Simulation summary

monoclinic HfO2 (space group P21/c), interstitial H next to interstitial N, charge +1, spin 1/2, about C1 symmetry, nucleus: N with 1 H at 1.05 Å, 1 O at 1.35 Å and 4 Hf at 2.18 to 2.83 Å, part of the defect and with the most spin by r2SCAN on HSE06 geometries (remark: this charge is never the stable one) => ∫(ρ↑ − ρ↓) dV over the atom's Voronoi cell 0.613 electrons
diamond cubic silicon, pair made of a substitutional Sn impurity and a lattice vacancy, charge -1, spin 1/2, about C2h symmetry, nucleus: Si with 4 Si at 2.36 to 2.39 Å, 3.93 Å from the atom with the most spin, mean of 4 alike by PBEsol on HSE06 geometries (remark: sensitive to the k-mesh) => ∫(ρ↑ − ρ↓) dV over the atom's Voronoi cell 0.010 electrons
4H-silicon carbide, pair made of a F atom occupying a C lattice site and a vacant C site, 4H polytype, charge 0, spin 1/2, on the quasi-cubic site of C and the quasi-cubic site of C, about C1 symmetry, nucleus: Si with 3 C at 1.88 to 1.96 Å and 1 Si at 2.43 Å, 2.96 Å from the atom with the most spin by PBEsol on HSE06 geometries => ∫(ρ↑ − ρ↓) dV over the atom's Voronoi cell 0.036 electrons
zircon-type hafnium silicate, pair made of a vacant Hf site and a vacant O site, charge -3, spin 1/2, about Cs symmetry, nucleus: Hf with 8 O at 2.11 to 2.26 Å, 3.65 Å from the atom with the most spin by PBEsol on HSE06 geometries => ∫(ρ↑ − ρ↓) dV over the atom's Voronoi cell 0.014 electrons
hexagonal lanthanum oxide (space group P3̄m1, trigonal), pair made of a vacant La site and a vacant O site, charge -2, spin 1/2, on the O site with 4 La at a mean 2.39 Å, about Cs symmetry, nucleus: La with 7 O at 2.36 to 2.75 Å, 5.51 Å from the atom with the most spin by DD-PBE0 on HSE06 geometries => ∫(ρ↑ − ρ↓) dV over the atom's Voronoi cell 0.001 electrons
zinc-blende SiGe (space group F-43m), vacancy of Ge next to a vacancy of Si, an ordered alloy, charge +1, spin 1/2, about Cs symmetry, nucleus: Si with 4 Ge at 2.39 to 2.42 Å, 3.94 Å from the atom with the most spin, mean of 2 alike by PBEsol on HSE06 geometries => ∫(ρ↑ − ρ↓) dV over the atom's Voronoi cell 0.019 electrons
α-quartz SiO2 (space group P3221), B on Si's site next to interstitial F, charge -1, spin 1/2, about C1 symmetry, nucleus: Si with 1 F at 1.64 Å and 4 O at 1.64 to 1.85 Å, 1.66 Å from the atom with the most spin by HSE06 => ∫(ρ↑ − ρ↓) dV over the atom's Voronoi cell -0.012 electrons, net s-electron spin within the atom's projector augmented-wave sphere -0.006 electrons, p contribution to the site's PAW-sphere spin magnetisation -0.006 electrons, integrated d spin density inside the atomic PAW sphere 0.002 electrons
beta-silicon nitride (space group P6₃/m, hexagonal), Au atom occupying a Si lattice site, charge -2, spin 1/2, about C1 symmetry, nucleus: Au with 4 N at 2.04 to 2.16 Å, part of the defect and with the most spin by HSE06 => ∫(ρ↑ − ρ↓) dV over the atom's Voronoi cell 0.481 electrons, p contribution to the site's PAW-sphere spin magnetisation 0.040 electrons, integrated d spin density inside the atomic PAW sphere 0.396 electrons
disilicon dinitride oxide (space group Cmc2₁, orthorhombic), pair made of O on the N site and a vacant N site, charge -1, spin 1/2, about C1 symmetry, nucleus: Si with 1 O at 1.64 Å and 3 N at 1.69 to 1.75 Å, 3.31 Å from the atom with the most spin by r2SCAN on HSE06 geometries => ∫(ρ↑ − ρ↓) dV over the atom's Voronoi cell 0.022 electrons
diamond-cubic Ge (space group Fd-3m), B on Ge's site next to a vacancy of Ge, at the measured lattice, charge 0, spin 1/2, about Cs symmetry, nucleus: Ge with 4 Ge at 2.45 to 2.46 Å, 4.09 Å from the atom with the most spin by DD-PBE0 on HSE06 geometries (remark: sensitive to the k-mesh) => ∫(ρ↑ − ρ↓) dV over the atom's Voronoi cell 0.035 electrons
bixbyite indium oxide (space group Ia3̄, cubic), pair made of a Ge atom occupying an In lattice site and a N atom occupying an O lattice site, charge +3, spin 1/2, on the In site with 6 O at a mean 2.19 Å, about C1 symmetry, nucleus: N with 1 O at 1.35 Å and 1 Ge at 1.87 Å, part of the defect and with the most spin by r2SCAN on HSE06 geometries => ∫(ρ↑ − ρ↓) dV over the atom's Voronoi cell 0.693 electrons
HfZrO4 (space group Pc), F on O's site next to interstitial H, polar orthorhombic phase, Hf and Zr in alternate (001) planes, charge +1, spin 1/2, on the O site with 1 Hf and 2 Zr at a mean 2.11 Å, about C1 symmetry, nucleus: Hf with 7 O at 2.05 to 2.24 Å, 3.4 Å from the atom with the most spin by DD-PBE0 on HSE06 geometries (remark: this charge is never the stable one) => ∫(ρ↑ − ρ↓) dV over the atom's Voronoi cell 0.018 electrons